Simulation summary

CaCoxMg1−xSi2O6 (x = 0.25) (C2/c, no. 15), configurationally random alloy by r²SCAN+U => average sphere-integrated spin moment magnitude per Co atom 2.63 Bohr magnetons
Zn0.5Mg0.5V2O4 (I41/a), random alloy by r²SCAN+U => average sphere-integrated spin moment magnitude per V atom 1.50 Bohr magnetons
Lu2Ru1.75Ti0.25O7 (Fd-3m, no. 227), configurationally random alloy by r²SCAN => average sphere-integrated spin moment magnitude per Ru atom 1.18 Bohr magnetons
Mn0.5In0.5Pd3 (I4/mmm), random alloy by r²SCAN => average sphere-integrated spin moment magnitude per Mn atom 4.23 Bohr magnetons
Ta2V0.667Ni0.333O6 (P4_2/mnm, no. 136), configurationally random alloy by r²SCAN+U => average sphere-integrated spin moment magnitude per Ni atom 1.72 Bohr magnetons, average sphere-integrated spin moment magnitude per V atom 2.14 Bohr magnetons
Ni3Ge0.25Fe0.75 (Pm-3m), random alloy by r²SCAN => average sphere-integrated spin moment magnitude per Ni atom 0.70 Bohr magnetons, average sphere-integrated spin moment magnitude per Fe atom 3.21 Bohr magnetons
HfxMo1−xS2 (x = 0.857) (P-3m1, no. 164), configurationally random alloy by r²SCAN+rVV10 => average sphere-integrated spin moment magnitude per Mo atom 0.82 Bohr magnetons
Fe3B0.75C0.25 (Pnma, no. 62), configurationally random alloy by r²SCAN => average sphere-integrated spin moment magnitude per Fe atom 2.47 Bohr magnetons, average sphere-integrated spin moment magnitude per B atom 0.21 Bohr magnetons, average sphere-integrated spin moment magnitude per C atom 0.16 Bohr magnetons
Ba2Ir0.733Sn0.267O4 (I4/mmm), random alloy by r²SCAN => average sphere-integrated spin moment magnitude per Ir atom 0.45 Bohr magnetons, average sphere-integrated spin moment magnitude per O atom 0.06 Bohr magnetons
GdxY1−xAlO3 (x = 0.25) (Pnma, no. 62), configurationally random alloy by r²SCAN => average sphere-integrated spin moment magnitude per Gd atom 6.86 Bohr magnetons
(CrxNb1−x)2GaC (x = 0.75) (P6_3/mmc, no. 194), configurationally random alloy by r²SCAN => average sphere-integrated spin moment magnitude per Cr atom 1.85 Bohr magnetons, average sphere-integrated spin moment magnitude per Ga atom 0.07 Bohr magnetons
ScxTa1−xCoGe (x = 0.75) (Pnma, no. 62), configurationally random alloy by r²SCAN => average sphere-integrated spin moment magnitude per Co atom 0.98 Bohr magnetons
LuVxMn1−xO3 (x = 0.25) (Pnma, no. 62), configurationally random alloy by r²SCAN+U => average sphere-integrated spin moment magnitude per Mn atom 3.37 Bohr magnetons, average sphere-integrated spin moment magnitude per V atom 1.46 Bohr magnetons
Ta2V0.25Cr0.75O6 (P4_2/mnm, no. 136), configurationally random alloy by r²SCAN+U => average sphere-integrated spin moment magnitude per Cr atom 3.07 Bohr magnetons, average sphere-integrated spin moment magnitude per V atom 2.14 Bohr magnetons
Cu2Hg0.25Co0.75SnS4 (I-42m, no. 121), configurationally random alloy by r²SCAN => average sphere-integrated spin moment magnitude per Co atom 2.25 Bohr magnetons
Cd0.625Fe0.375Se (P63mc), random alloy by r²SCAN+rVV10 => average sphere-integrated spin moment magnitude per Fe atom 3.33 Bohr magnetons